| crystal | symmetry | method | elastic constant (C11) [GPa] | elastic constant (C12) [GPa] | elastic constant (C13) [GPa] | elastic constant (C33) [GPa] | elastic constant (C44) [GPa] | elastic constant (C66) [GPa] |
|---|---|---|---|---|---|---|---|---|
| YPtCuGe₂ | No. 119 | r2SCAN | 184 | 68.7 | 109 | 205 | 50.9 | 33.1 |